Computed values

Within r2SCAN+rVV10, the (10-11) surface of Cs2Ba [P63/mmc] is found to have a surface formation energy of 0.2 J m-2. the trigonal SrCaN(10-15) surface [No. 156] was studied in r2SCAN+rVV10, where its surface formation energy equals 0.7 J m-2.